Compound & Symmetry & System & Functional & Result \\
\hline
LiNO3 & R-3c & - & PBEsol+U & volume 10 Å3/atom \\
La4SnSe3 & I4/mmm & +0.8% uniaxial strain along [100] & SG4 & volume 29 Å3/atom \\
tetragonal AlCuRh$_{2}$ & P4/mmm & - & HISS & lowest zone-centre optic mode frequency (negative when imaginary) 106.0 1/cm \\
Y4Rh3Pd & P4/mmm & - & DFT (r2SCAN) & calculated band gap 0.0 eV \\